DFT results

RbYS2 (R-3m), -1% biaxial strain in the (11-20) plane
functional: PBEsol
strain energy per atom: 1.658 meV per atom
mean in-plane normal stress in the tension-positive convention: -1.028 GPa